We ran r²SCAN+rVV10 on P63/mmc SrIn2P2(0001) on R-3m Ca2PI(0001), fit 2 and found that its work of separation is 0.569 J/m^2, its d_min (film–substrate) is 2.88 Å and its interface dipole Δ is 0.211 eV.
We ran r²SCAN+rVV10 on Nb(110) on TaN-ended Ta2N(11−21) (ε-Fe2N structure) and found that its work of separation is 4.21 J/m^2, its work of adhesion Wad (at most 2γ_metal) is 4.21 J/m^2, its contact angle θ is 45.6 ° and its interfacial spacing d is 2.19 Å.
When tetragonal CuBSe2(101)/cubic GaN(110) is calculated with r²SCAN+rVV10, the work of separation is 0.978 J/m^2, the d_min (film–substrate) is 1.93 Å and the interface dipole Δ is 0.211 eV.
We ran r²SCAN+rVV10 on orthorhombic PbBr2(001)/rhombohedral Al2O3(01-12), lattice match 2 and found that its work of separation is 0.502 J/m^2, its d_min (film–substrate) is 2.64 Å and its interface dipole Δ is 0.0607 eV.
We ran r²SCAN+rVV10 on trigonal PtSe2(0001)/hexagonal TiB2(10-12) and found that its work of separation is 2.01 J/m^2, its d_min (film–substrate) is 2.05 Å and its contact potential difference is 1.48 eV.
We ran r²SCAN+rVV10 on tetragonal NbTe4(100)/tetragonal CrO2(110) and found that its work of separation is 0.843 J/m^2, its d_min (film–substrate) is 1.99 Å and its contact potential difference is -1.23 eV.
We ran r²SCAN+rVV10 on orthorhombic LaOS(110)/monoclinic V2O5(001) and found that its work of separation is 0.771 J/m^2, its d_min (film–substrate) is 2.56 Å and its interface dipole Δ is -3.60 eV.
We ran r²SCAN+rVV10 on P-3m1 MgBe2N2(0001) on F-43m InSb(111)B, fit 2 and found that its work of separation is 0.513 J/m^2, its d_min (film–substrate) is 2.15 Å and its interface dipole Δ is -0.489 eV.
When tetragonal MgF2(110)/zircon-type ZrSiO4(100) is calculated with r²SCAN+rVV10, the work of separation is 0.715 J/m^2, the d_min (film–substrate) is 2.12 Å and the interface dipole Δ is 0.782 eV.
When tetragonal CaHI(001)/ilmenite-type CaSnO3(10-14), lattice match 2 is calculated with r²SCAN+rVV10, the work of separation is 0.284 J/m^2, the d_min (film–substrate) is 3.06 Å and the interface dipole Δ is -0.356 eV.
When MAX-phase Ti2GaN(0001)/cubic LaMg(100) is calculated with r²SCAN+rVV10, the work of separation is 2.48 J/m^2, the d_min (film–substrate) is 2.84 Å and the contact potential difference is 2.37 eV.
We ran r²SCAN+rVV10 on tetragonal Sr2Nb5O9(001)/antiferroelectric PbZrO3(001) (remark: this method failed a lab check: work of separation) and found that its work of separation is 2.67 J/m^2.